Computed values

We ran RPBE on tetragonal Ru2Al3 in No. 139 (structure type Os2Al3, shear plane (001), shear direction [010], other σ_ij = 0) (remark: not checked against measurements) and found that its engineering shear strain at the peak stress is 21 %.
We ran PBEsol on NiSi2 in Fm-3m (fluorite-type structure, in shear on (001) along [100], other stresses relaxed) (remark: not checked against measurements) and found that its engineering shear strain at the peak stress is 24.5 %.